Simulation summary

Task: estimate the r2SCAN+rVV10 result for Bi₆SnSe₁₀ (R3̄m, No. 166).
Answer: formation energy per atom -0.4 eV/atom